Simulation summary

* Hf2YCa3As6(010) slab [C2/m, monoclinic], 17.8 Å slab: DFT (r2SCAN) specific surface energy 1.2 J/m²
* AlMnCr(100) slab [I4mm, tetragonal], 4.2 Å slab: MACE-MPA-0 (machine-learned potential) specific surface energy 2.5 J/m²
* MoV6(11-20) slab [R-3, rhombohedral], 16.7 Å slab: vdW-DF-cx (remark: doubtful: it includes the strain energy of another functional's geometry) specific surface energy 3.2 J/m²
* Cu2MgSiS4(100) slab [I-42m, tetragonal], 5.4 Å slab: DFT (PBEsol) specific surface energy 1.0 J/m²
* Y3PdAg2 [P4/mmm], (110) surface, 10.0 Å film: optB88-vdW (remark: doubtful: it includes the strain energy of another functional's geometry) specific surface energy 1.1 J/m²
* Rh4CoAl5 [P4/mmm], (101) surface, 11.6 Å film: SevenNet-0 (machine-learned potential) specific surface energy 2.5 J/m²
* MgZrIrAl [F-43m], (110) surface, 11.3 Å film: DFT (LDA) (remark: doubtful: it includes the strain energy of another functional's geometry) specific surface energy 1.9 J/m²
* NaLiTe [P4/nmm], (100) surface, 11.2 Å film: PET-OMAD-S (machine-learned potential) specific surface energy 0.4 J/m²
* MnV10(100) slab [C2/m, monoclinic], 6.9 Å slab: DFT (PBEsol) specific surface energy 3.1 J/m²
* MoTi3N2(100) slab [C2/m, monoclinic], 8.5 Å slab: DFT (PBEsol) specific surface energy 1.9 J/m²
* Al3Ni5(100) slab [Pbam, orthorhombic], 4.9 Å slab: DFT (r2SCAN) specific surface energy 2.4 J/m²
* Zr2TiZn3 [P4/mmm], (101) surface, 9.2 Å film: r2SCAN+SOC specific surface energy 2.1 J/m²
* ZnLiKTe2(100) slab [I-4m2, tetragonal], 17.3 Å slab: hybrid DFT (HSE06) specific surface energy 0.4 J/m²
* BiCu3S4(110) slab [Pmn2_1, orthorhombic], 9.9 Å slab: BEEF-vdW (remark: doubtful: it includes the strain energy of another functional's geometry) specific surface energy 0.3 J/m²
* Zn3Cu2Rh2(0001) slab [R-3m, rhombohedral], 18.1 Å slab: DFT (r2SCAN) specific surface energy 1.5 J/m²
* CuBO2(110) slab [I-42d, tetragonal], 15.2 Å slab: DFT (LDA) (remark: doubtful: it includes the strain energy of another functional's geometry) specific surface energy 0.9 J/m²
* NbZrN(100) slab [P4/nmm, tetragonal], 4.9 Å slab: DFT (PBEsol) specific surface energy 2.5 J/m²
* Sn2Ge3SeTe4(11-20) slab [R3m, rhombohedral], 8.7 Å slab: r2SCAN+rVV10 (remark: doubtful: it includes the strain energy of another functional's geometry) specific surface energy 0.4 J/m²
* Ga4IrFeY2(010) slab [Amm2, orthorhombic], 8.4 Å slab: PET-OMat-S (machine-learned potential) (remark: not the ground state) specific surface energy 1.3 J/m²
* Ru4VSc3(110) slab [P4/mmm, tetragonal], 6.6 Å slab: DFT (PBEsol) specific surface energy 2.3 J/m²
* GaFe4Ti3(110) slab [P4/mmm, tetragonal], 4.1 Å slab: DFT (r2SCAN) (remark: doubtful: it includes the strain energy of another functional's geometry) specific surface energy 1.8 J/m²
* PuCu2Si2 [I4/mmm], (100) surface, 3.9 Å film: DFT (PBEsol) (remark: not the ground state) specific surface energy 1.8 J/m²
* Rh3W(10-11) slab [P6_3/mmc, hexagonal], 12.7 Å slab: DFT (PBEsol) specific surface energy 3.3 J/m²
* CaY2As2 [P4/mbm], (100) surface, 11.6 Å film: r2SCAN+SOC (remark: doubtful: it includes the strain energy of another functional's geometry) specific surface energy 1.4 J/m²